formula, symmetry, system, theory, remark, net spin moment [Bohr magnetons per atom]
Sr2SbVO6, Fm-3m, -, PBE+U, -, 0.20
Fe3Ni2, -, "(110) film, about 8 Å thick ({321} on the underlying cubic axes), with Ru for the outermost Fe", DFT (PBEsol), -, 1.47
Ni2Fe(100), I4/mmm, 5.0 Å thick, DFT (PBE), -, 1.42
CoSb2Te4, R-3m, "sheet, 2 monolayers", rev-vdW-DF2, -, 0.15
AlCo(10-10), P63/mmc, 4.6 Å thick, DFT (PBE), "doubtful: the cells may differ in a second way, such as a distortion that only some of them made, so their differences needn't come from the stated change", 0.28
full-Heusler AlFeCo2(110), -, 6.0 Å thick, DFT (PBE), -, 1.21
Fe7CoN2, P4/mmm, -, hybrid DFT (HSE06), -, 2.15
B20-type MnGe(001), -, 9.5 Å thick, DFT (LDA), -, 1.00